Calculated properties

the AuCu3-type TmIn3 (100)/cubic Ge (100) interface was studied in r2SCAN+rVV10, where its smallest cross-interface atomic separation equals 2.74 Å and its interface dipole equals -0.818 eV.
Within r2SCAN+rVV10, the orthorhombic W2C (010)/tetragonal CuInSe2 (101) interface is found to have a smallest cross-interface atomic separation of 1.96 Å and an interface dipole of -0.110 eV.
R-3m Sb(0001) on I4/mmm Bi2O2Se(103) was studied in r2SCAN+rVV10, where its smallest cross-interface atomic separation equals 3.16 Å and its interface dipole equals -0.00723 eV.
Within r2SCAN+rVV10, the hexagonal TaB2 (10-12)/GaSe (0001) [P63/mmc] interface is found to have a smallest cross-interface atomic separation of 2.58 Å and an interface dipole of -0.478 eV.
the cubic HfRu (100)/cubic ScPtSb (100) interface, coincidence cell 3 was studied in r2SCAN+rVV10, where its smallest cross-interface atomic separation equals 2.73 Å and its interface dipole equals 0.472 eV.
Within r2SCAN+rVV10, the cubic FeCo (110)/rhombohedral KLaTe2 (11-20) interface is found to have a smallest cross-interface atomic separation of 2.62 Å and an interface dipole of 1.93 eV.
Within r2SCAN+rVV10, the tetragonal Ni2B (101)/tetragonal AgGaS2 (110) interface is found to have a smallest cross-interface atomic separation of 2.18 Å and an interface dipole of -0.144 eV.
Within r2SCAN+rVV10, the face-centered cubic Ag (100)/InSe (0001) [P63/mmc] interface is found to have a smallest cross-interface atomic separation of 2.79 Å and an interface dipole of 0.00751 eV.
Fm-3m Au(111) on C2/c BiO2(100) was studied in r2SCAN+rVV10, where its smallest cross-interface atomic separation equals 3.02 Å and its interface dipole equals 1.01 eV.
Within r2SCAN+rVV10, the orthorhombic W2C (010)/trigonal CaSb2O6 (10-11) interface is found to have a smallest cross-interface atomic separation of 1.92 Å.
the TiSi2 (010) [Fddd]/tetragonal ZnSnAs2 (110) interface was studied in r2SCAN+rVV10, where its smallest cross-interface atomic separation equals 2.33 Å and its interface dipole equals -0.0361 eV.
Within r2SCAN+rVV10, the cubic C (111)/orthorhombic RuP2 (010) interface is found to have a smallest cross-interface atomic separation of 1.84 Å.
the fcc Au (111)/α-SnWO4 (100) interface, coincidence cell 2 was studied in r2SCAN+rVV10, where its smallest cross-interface atomic separation equals 2.45 Å and its interface dipole equals 0.494 eV.
Within r2SCAN+rVV10, Fm-3m Au(110) on Pnma GdScO3(001) is found to have a smallest cross-interface atomic separation of 2.16 Å and an interface dipole of 0.316 eV.
Within r2SCAN+rVV10, the cubic YSb (100)/tetragonal AgGaSe2 (101) interface is found to have a smallest cross-interface atomic separation of 2.73 Å and an interface dipole of -0.764 eV.
the bcc Mo (100)/ferroelectric orthorhombic HfO2 (100) interface was studied in r2SCAN+rVV10, where its smallest cross-interface atomic separation equals 2.03 Å and its interface dipole equals -0.430 eV.
the cubic ScAl3 (111)/orthorhombic Ca2SiO4 (010) interface, coincidence cell 2 was studied in r2SCAN+rVV10, where its smallest cross-interface atomic separation equals 1.82 Å and its interface dipole equals 2.01 eV.
Fm-3m Ac(111) on P63/mmc WS2(0001) was studied in r2SCAN+rVV10, where its smallest cross-interface atomic separation equals 2.97 Å and its interface dipole equals -1.37 eV.
Within r2SCAN+rVV10, the NaTl-type LiGa (110)/monoclinic Al2O3 (100) interface is found to have a smallest cross-interface atomic separation of 1.96 Å and an interface dipole of 0.828 eV.
Within r2SCAN+rVV10, the tetragonal Ti5Si4 (001)/cubic ErAuSn (100) interface is found to have a smallest cross-interface atomic separation of 2.50 Å and an interface dipole of -0.459 eV.
Fm-3m Ag(111) on P-43m Cu3NbS4(110) was studied in r2SCAN+rVV10, where its smallest cross-interface atomic separation equals 2.51 Å.
Within r2SCAN+rVV10, the α-Ta (110)/cubic RbF (100) interface, coincidence cell 2 is found to have a smallest cross-interface atomic separation of 2.15 Å and an interface dipole of 4.87 eV.
Within r2SCAN+rVV10, the fluorite-type PrH2 (110)/cubic BN (110) interface is found to have a smallest cross-interface atomic separation of 2.59 Å and an interface dipole of -2.27 eV.
Within r2SCAN+rVV10, Cmcm BaCu4S3(010) on Fd-3m Si(100), fit 2 is found to have a smallest cross-interface atomic separation of 3.37 Å and an interface dipole of -2.72 eV.
the orthorhombic TiSi (210)/α-ZnAl2S4 (100) interface was studied in r2SCAN+rVV10, where its smallest cross-interface atomic separation equals 2.20 Å and its interface dipole equals -1.05 eV.
Within r2SCAN+rVV10, P63/mmc Er(10-11) on Cmcm NaAlF4(010) is found to have a smallest cross-interface atomic separation of 2.44 Å and an interface dipole of 1.87 eV.
Within r2SCAN+rVV10, the α-Al (111)/orthorhombic ZnGeN2 (100) interface is found to have a smallest cross-interface atomic separation of 1.87 Å and an interface dipole of -0.510 eV.
the D88 Ti5Si3 (10-10)/rhombohedral LaSb5O12 (10-14) interface was studied in r2SCAN+rVV10, where its smallest cross-interface atomic separation equals 1.87 Å.
P-62m TaN(10-11) on Cmc21 Bi2SiO5(100) was studied in r2SCAN+rVV10, where its smallest cross-interface atomic separation equals 1.98 Å and its interface dipole equals -0.0293 eV.
Within r2SCAN+rVV10, the tetragonal Ta2Si (101)/ferroelectric orthorhombic HfO2 (110) interface is found to have a smallest cross-interface atomic separation of 1.97 Å and an interface dipole of 0.912 eV.
the AlB2-type YSi2 (11-20)/cubic Ge (111) interface was studied in r2SCAN+rVV10, where its smallest cross-interface atomic separation equals 2.45 Å and its interface dipole equals -1.16 eV.
Within r2SCAN+rVV10, the face-centered cubic Ag (100)/rhombohedral CaCN2 (01-12) interface is found to have a smallest cross-interface atomic separation of 2.43 Å and an interface dipole of 1.12 eV.